Calculated properties

With hybrid DFT (HSE06), we obtain for a (110)-oriented surface of BiAg2SbSe4 (space group Imma) (film thickness 14.3 Å) a computed minimum direct energy gap of 1.212 eV.
Calculations on a slab cut parallel to the (111) plane of intermetallic TiAl3 (thickness ≈ 9 Å) with hybrid DFT (HSE06) yield an electron work function of 4.4 eV.
With SCAN, we obtain for BaPbAl4O8 (barium lead aluminum oxide) (space group Pm) (remark: doubtful: it includes the strain energy of another functional's geometry) a ΔEf of -3.1 eV atom⁻¹.
With DFT (r2SCAN), we obtain for a neutral Zn vacancy (V_Zn) (next to 8 Au and 4 Zn) in intermetallic NbAu2Zn3 (space group P4/mmm) (supercell size: 24 atoms) a mean density of states in a window of roughly ±0.4 eV centred on EF of 0.412 states/eV per atom.
Calculations on intermetallic Ba3Pd2Ga2 (space group Immm) with WC yield a mean density of states in a window of roughly ±0.2 eV centred on EF of 0.604 states/eV per atom.
With DFT (PBEsol), we obtain for a (110)-oriented surface of intermetallic Au8Sn (space group I4/mmm) (film thickness 12.5 Å) an E_surf of 1.1 J/m2.
With BLYP, we obtain for CaInGaF6 (calcium indium gallium fluoride) (space group P312) a computed largest energy gap near the Fermi level of 3.720 eV and a computed energy gap between occupied and unoccupied states of 3.720 eV.
Calculations on a Pb-on-Al substitution (Pb_Al) in ordered In0.75Al0.25P0.25As0.75 (space group Pm) (1 of 4 replaced) with DFT (PBEsol) (remark: doubtful) yield a substitutional energy of 1.5 eV.